## tungsten molybdenum silicide (W3MoSi8) in No. 10, uniaxial [001] strain of +1.6%
PBEsol results
a-axis lattice constant: 4.506 Å
unit-cell parameter b: 4.520 Å
c-axis length: 7.961 Å
mass density: 8.933 g/cm^3
⟨d_NN⟩: 2.592 Å
min. W–1NN distance: 2.604 Å